Calculated properties

[HSE06] cubic Mg-Ta-Co compound MgTaCo2 (Fm-3m): calculated band gap = 0.0 eV
[SevenNet-l3i5 (machine-learned potential)] Ti2N2S (Cmc21), -2% uniaxial strain along [001]: volume per atom = 18 Å^3/atom
[PET-MAD-S 1.6 (machine-learned potential)] SnSi3C2Ge2 (P-4m2) (remark: without LO-TO splitting): highest-frequency Γ mode without LO–TO splitting = 838 cm-1
[PET-OMAD-S+D3(BJ) (machine-learned potential)] hexagonal magnesium lanthanum zinc phosphide (Mg2LaZnP3) (P6_3/mmc): Voigt–Reuss–Hill shear modulus = 30.71 GPa, Young's modulus (Voigt–Reuss–Hill average) = 80.26 GPa, elastic constant C11 = 117.3 GPa, elastic constant C12 = 52.84 GPa, elastic constant C13 = 40.99 GPa, elastic constant C33 = 119.7 GPa